Simulation summary

formula  space group  functional  average volume per atom [Å^3/atom]
LaThSb₂Te₂  P4/nmm, No. 129  r2SCAN+rVV10  30
CO  Pnma, No. 62  r2SCAN+rVV10  20
FeGe3  P-1  r2SCAN meta-GGA  16
Pb3TiO6  Cmc21  r2SCAN meta-GGA  15